Q: What does PET-OMat-S (machine-learned potential) give for Cu2Ir3Ni (P4mm) (remark: without LO-TO splitting)?
A: The highest phonon wavenumber at q = 0 (without LO–TO splitting) is 246 cm-1.

Task: estimate the PBEsol result for AuPdSn4 (P4/mmm) (remark: without LO-TO splitting).
Answer: highest phonon wavenumber at q = 0 (without LO–TO splitting) 155 cm-1